(110) face of rutile SnO2 without adsorbates, reaction Sn* + CH3SH(g) → Sn(SCH3)* + H* (on O) at a top Sn atom (originally bonded to 5 O), lateral cell area of 1.29 nm²
functional: r²SCAN+rVV10
remark: not checked against measurements; sensitive to the slab's thickness
reaction energy of the ligand's uptake: -2.30 eV

HfF4(100) with one added HfF4 unit, reaction Hf(Me2amd)2* + F* + H(Me2amd)(g) → Hf(Me2amd)3* + HF(g) (Me2amd = N,N'-dimethylacetamidinate) at the added Hf atom (originally bonded to 6 F), 1.52 nm² cell
functional: RPBE//r²SCAN+rVV10
remark: not checked against measurements; a state may be metastable
reaction energy of the ligand's uptake: 1.13 eV